Cl migration by the interstitial mechanism in alpha-quartz GeO2 (P3121) (path: the lowest for long-range travel along one line, charge -1) was studied in r²SCAN (remark: not checked against measurements), where its migration barrier equals 0.15 eV. diffusion of the Ti self-interstitial along the Σ13 (510)[001] symmetric tilt grain boundary in rock-salt TiN was studied in PBEsol (remark: not checked against measurements; may depend on the cell's width), where its migration barrier along [1-50] equals 5.94 eV, its migration barrier along the easiest direction, referenced to bulk equals 0.63 eV and its migration barrier in the easiest direction minus the bulk's, plus the segregation energy equals -8.34 eV. diffusion of the Cu vacancy in bulk θ-CuAl2 was studied in r²SCAN (remark: this method missed its lab check), where its migration energy equals 0.84 eV. adsorbed atomic Si on Mo/Si-terminated MoSi2(110) (C11b phase) (unreconstructed surface) was studied in PBEsol (remark: the same calculation in r2SCAN missed its lab check on pure metals' adatoms; this ideal face wouldn't be stable in equilibrium), where its migration barrier along [-110] equals 0.65 eV and its migration energy barrier transverse to [-110] equals 0.65 eV. Vacancy-mediated hafnium diffusion on the aluminum sublattice in zinc-blende AlAs (path: the lowest for long-range travel, charge -2) was studied in PBEsol (remark: not checked against measurements), where its migration barrier equals 1.68 eV, its migration volume (positive if pressure raises the barrier) equals 2.9 Å³, its minimum ∂E_m/∂ε_biax over orientations, (001) plane, tensile strain positive equals -45 meV/%, its dE_m/dε for in-plane biaxial strain, (001) plane (ε > 0 in tension, max. over orientations) equals 50 meV/%, its minimum strain derivative of the migration barrier over orientations, uniaxial stress along [110] (tensile strain positive) equals -32 meV/% and its max. dE_m/dε over orientations (uniaxial stress ∥ [110], tensile ε > 0) equals 60 meV/%. Gallium hopping between interstitial positions in NbB2 (P6/mmm, No. 191) was studied in RPBE on r2SCAN geometries (remark: not checked against measurements), where its migration energy for three-dimensional diffusion equals 3.75 eV, its formation energy of the highest transition state for Ga migration, referenced to bulk Ga equals 11.92 eV, its true interstitial energy above the ground-state configuration on a host lattice site equals 3.48 eV and its diffusion barrier between interstitial sites, excluding paths that rest on a host atom's site equals 0.27 eV. Magnesium diffusing by the vacancy mechanism in Ta2C (P-3m1, No. 164) (Ta-site substitutional–vacancy pair, vacancy also on the Ta site) was studied in RPBE on r2SCAN geometries (remark: not checked against measurements; activation energies built on it missed their lab check), where its migration barrier within the (001) plane equals 3.65 eV, its E_m (3D), upper bound equals 6.14 eV and its E_saddle,max (solute hops) − E_min (solute–vacancy pair) equals 2.59 eV. Germanium hopping between interstitial positions in Ta2N (P-31m, No. 162) was studied in optB86b-vdW on r2SCAN geometries (remark: not checked against measurements; a lower, disordered structure isn't counted), where its migration barrier within the (001) plane equals 1.66 eV, its migration energy for three-dimensional diffusion equals 2.38 eV, its formation energy of the highest transition state for Ge migration, referenced to bulk Ge equals 6.80 eV, its true interstitial energy above the ground-state configuration on a host lattice site equals 0.43 eV and its diffusion barrier between interstitial sites, excluding paths that rest on a host atom's site equals 1.23 eV. Within optB86b-vdW on r2SCAN geometries, beryllium diffusing by the vacancy mechanism in NiAl (Pm-3m, No. 221) (Ni-site substitutional–vacancy pair, vacancy also on the Ni site) (remark: not checked against measurements; an upper bound; activation energies built on it missed their lab check) is found to have a migration energy for three-dimensional diffusion of 2.29 eV and an E_saddle,max (solute hops) − E_min (solute–vacancy pair) of 1.18 eV. Within PBEsol on r2SCAN geometries, germanium diffusing by the vacancy mechanism in NbC (Fm-3m, No. 225) (C-site substitutional–vacancy pair, vacancy also on the C site) (remark: not checked against measurements; the ideal crystal is unstable in this method; activation energies built on it missed their lab check) is found to have a migration energy for three-dimensional diffusion of 3.27 eV and an E_saddle,max (solute hops) − E_min (solute–vacancy pair) of 3.27 eV. Iron hopping between interstitial positions in B1 MgO (path: the lowest for long-range travel, charge +2) was studied in PBEsol (remark: not checked against measurements), where its migration barrier equals 0.30 eV. Within PBEsol on r2SCAN geometries, indium diffusing by the vacancy mechanism in VN (P-6m2, No. 187) (In substituting for N together with an N vacancy as the initial state, whose lowest-energy solute-vacancy complex places In on an V site) (remark: not checked against measurements; a structure wasn't relaxed in its final electronic state; an upper bound; activation energies built on it missed their lab check) is found to have a migration barrier within the (001) plane of 3.66 eV, an E_m (3D), upper bound of 4.19 eV and an E_saddle,max (solute hops) − E_min (solute–vacancy pair) of 2.05 eV.